At the transition-state theory on optB88-vdW//r2SCAN+rVV10 (no better than guessing on published processes) level, the initial uptake of bis(ethylcyclopentadienyl)ruthenium with no inhibitor on disordered RuO2 layer on Ru(0001), with 3.8 OH per nm² (a model of ruthenium's native oxide) versus methylated amorphous SiO2 (a model of SiOCH), with 2.8 Si-CH3 and 1.4 OH per nm² (precursor at 10 Pa) (remark: r2SCAN+rVV10 missed its lab check on sticking probabilities; first steps on ideal surfaces, not a film's selectivity; one patch of a glass that a learned potential made; the limits are for a further step that takes 1 s or no time; the slab may have a lower form; this approach missed its lab check on selectivity; uptake on SiOCH may be too high; uptake on oxidised Ru is rough) shows a lower limit of log10 of the uptake rate on oxidised Ru over that on SiOCH (150 °C) of 14.4, a lower limit of log10 of the uptake rate on oxidised Ru over that on SiOCH (350 °C) of 8.6, a upper limit of log10 of the uptake rate on oxidised Ru over that on SiOCH (150 °C) of 18.1 and a upper limit of log10 of the uptake rate on oxidised Ru over that on SiOCH (350 °C) of 11.9.